DFT results

[r²SCAN+rVV10 on r²SCAN geometries] Cu (Fm-3m), cleavage through a sheet of Ga on Cu sites in the (100) plane, 3.92 Ga per nm² or 1 per 4 primitive cells of the plane, neutral cell, cut between atomic planes 1.79 Å apart (remark: the same calculation in r2SCAN missed its lab check): segregation energy per Ga atom from the bulk to the relaxed fracture surface (negative for an embrittler) = -0.48 eV, relative change in relaxed cleavage energy compared with the pristine crystal = -7.4 %